According to r2SCAN, SnGeSi2O8 (space group P3) (+1.6% biaxial strain in the (0001) plane) has a me* of 0.65 m_e.

At the r2SCAN level, triclinic Fe2BaP2O8 (space group P-1, No. 2) shows a longest Ba–X distance (X = first-shell neighbor) of 3.586 Å.

According to LDA, cubic Pd3Te (space group Fm-3m, No. 225) has an E_f of -0.23 eV/atom.

At the PBEsol level, Cr4AlN3 (space group P63/mmc) shows a cell volume per atom of 9.7 Å3/atom.

At the rigid-ion Morse (force field) level, orthorhombic SnGe2O6 (space group C222, No. 21) (remark: without LO-TO splitting) shows a highest-frequency Γ mode without LO–TO splitting of 1037 cm^-1.

At the PW91 level, Hf3ZrO8 (space group P-42m) (+1% biaxial strain in the (001) plane, other dimensions held) shows a me* of 0.87 m_e.

At the SevenNet-l3i5+D3(BJ) (machine-learned potential) level, hexagonal LaH2F (space group P6/mmm, No. 191) (remark: without LO-TO splitting) shows a highest-frequency Γ mode without LO–TO splitting of 1507 cm^-1.

At the PBE+D3(BJ) level, Hf3Ta2S6Se4 (space group P3m1) (+1.2% biaxial strain in the (0001) plane) shows a N(E) within ~0.4 eV of EF of 0.302 states/eV per atom, a strain-induced change in total energy of 3.023 meV atom⁻¹ and a mean biaxial stress (tension positive) of 1.980 GPa.

At the MACE-MPA-0 (machine-learned potential) level, orthorhombic AlScO3 (space group Imma, No. 74) (remark: without LO-TO splitting) shows a highest-frequency Γ mode without LO–TO splitting of 728 cm^-1.

At the PET-OMAD-S+D3(BJ) (machine-learned potential) level, orthorhombic Mg3PAs (space group Cmme, No. 67) ([001] axis strained uniaxially by +1.2%) shows a strain-induced change in total energy of 0.895 meV atom⁻¹ and a uniaxial stress (tension positive) of 1.110 GPa.

At the PBE level, a sheet of Hf3Se5S shows an ionisation energy of 5.67 eV.

According to MACE-MPA-0+D3(BJ) (machine-learned potential), orthorhombic PbGeO3 (space group Cmcm, No. 63) (remark: without LO-TO splitting) has a highest-frequency Γ mode without LO–TO splitting of 610 cm^-1.